Calculated properties

compound, system, theory, result
the reactant complex of the gas-phase reaction Si(CH3)2(N(CH3)2)2 + Si(OH)(OSiH3)3 → Si(OH)(CH3)2(N(CH3)2) + Si(OSiH3)3(N(CH3)2), singlet; second reactant: a molecular model of a lone silanol; surface modeled: silica, ωB97X-D3(BJ), silicon–nitrogen distance for the bond that the reaction forms 3.77 angstrom; Mayer bond order of the Si–N bond formed in the reaction 0.00
the transition state of the gas-phase reaction Hf(N(CH3)2)3Cp + SiH(NH2)3 → HfH(N(CH3)2)2Cp + Si(NH2)3(N(CH3)2), "singlet path, step 2 of 2; second reactant: a molecular model of a hydride on nitride; surface modeled: silicon nitride", ωB97X-D3(BJ), silicon–nitrogen distance for the bond that the reaction forms 2.67 angstrom; Mayer bond order of the Si–N bond formed in the reaction 0.11
second intermediate in the aqueous cleavage of the Si-N bond of Si(NH2)(OH)2-NH2 (a cluster model of silicon nitride) by F⁻, "3 further explicit waters, etchant at 1 mol/L, associative path; at this point: adduct", B3LYP-D4/C-PCM, internuclear distance of the scissile Si–N bond to the leaving group 2.000 angstrom; Si–F distance to the incoming group 1.734 angstrom; angle of the new bond relative to the bond to the leaving group 176 degrees
the second transition state in the aqueous cleavage of the Si-N bond of Si(OH)3-NHCH3 (a cluster model of SiCN) by acid hydrolysis with H3O⁺, "3 further explicit waters, etchant at 1 mol/L, associative path; at this point: Si-N breaks and H transfer", B3LYP-D4/C-PCM, internuclear distance of the scissile Si–N bond to the leaving group 2.619 angstrom; magnitude of the imaginary vibrational frequency 70 cm-1
fifth transition state in the aqueous cleavage of the Si-N bond of Si(OSiH3)(NH2)2-NHSiH3 (a cluster model of silicon oxynitride) by HF with H3O⁺, "3 further explicit waters, etchant at 1 mol/L, its parts already together, associative path; at this point: 2 H transfers", B3LYP-D4/C-PCM, internuclear distance of the scissile Si–N bond to the leaving group 1.842 angstrom; magnitude of the imaginary vibrational frequency 689 cm-1
first transition state for cleavage of the Si-N bond in the silicon nitride cluster model Si(OH)3-N(SiH3)2 by aqueous H2F3⁻, "3 further explicit waters, etchant at 1 mol/L, associative path; at this point: Si-F forms", B3LYP-D4/C-PCM, internuclear distance of the scissile Si–N bond to the leaving group 1.725 angstrom; magnitude of the imaginary vibrational frequency 124 cm-1; internuclear distance of the nascent Si–F bond 2.225 angstrom; bond angle between the attacking and departing groups 83 degrees
first transition state in the aqueous cleavage of the Si-N bond of SiCl(OH)2-NHSiH3 (a cluster model of nitride with leftover Cl) by H3PO4, "3 further explicit waters, etchant at 1 mol/L, associative path; at this point: Si-O forms", B3LYP-D4/C-PCM, internuclear distance of the scissile Si–N bond to the leaving group 1.701 angstrom; magnitude of the imaginary vibrational frequency 128 cm-1; internuclear distance of the nascent Si–O bond 2.347 angstrom; bond angle between the attacking and departing groups 79 degrees
second transition state for Si-N bond cleavage in the silicon nitride cluster model Si(NH2)2F-NHSiH3 by HF in water, "no further explicit waters, etchant at 1 mol/L, associative path; at this point: Si-N breaks", B3LYP-D4/C-PCM, internuclear distance of the scissile Si–N bond to the leaving group 2.989 angstrom; magnitude of the imaginary vibrational frequency 71 cm-1
the third transition state in the aqueous cleavage of the Si-N bond of Si(NH2)2(OH)-NHSiH3 (a cluster model of silicon nitride) by water (helped by F⁻), "3 further explicit waters, etchant at 1 mol/L, associative path; at this point: H transfer", B3LYP-D4/C-PCM, internuclear distance of the scissile Si–N bond to the leaving group 1.910 angstrom; magnitude of the imaginary vibrational frequency 967 cm-1
product complex of the gas-phase reaction Si(CH3)2(N(CH3)2)2 + SiH(OSiH3)3 → SiH(CH3)2(N(CH3)2) + Si(OSiH3)3(N(CH3)2), singlet; second reactant: a molecular model of a hydride; surface modeled: silica, ωB97X-D3(BJ), silicon–nitrogen distance for the bond that the reaction forms 1.70 angstrom; Mayer bond order of the Si–N bond formed in the reaction 1.23
the first transition state in the aqueous cleavage of the Si-N bond of Si(OH)3-NHCH3 (a cluster model of SiCN) by water, "3 further explicit waters, in pure water, associative path; at this point: Si-O forms and H transfer", B3LYP-D4/C-PCM, internuclear distance of the scissile Si–N bond to the leaving group 1.942 angstrom; magnitude of the imaginary vibrational frequency 796 cm-1; internuclear distance of the nascent Si–O bond 1.991 angstrom; bond angle between the attacking and departing groups 174 degrees
sixth intermediate in the aqueous cleavage of the Si-N bond of Si(NH2)3-NH2 (a cluster model of silicon nitride) by H3PO4 with H3O⁺, "3 further explicit waters, etchant at 1 mol/L, its parts already together, associative path; at this point: adduct", B3LYP-D4/C-PCM, internuclear distance of the scissile Si–N bond to the leaving group 1.947 angstrom